Simulation summary

## NaAlS2 [C2, #5]
rSCAN results
remark: doubtful: it includes the strain energy of another functional's geometry
ΔHf: -1.38 eV per atom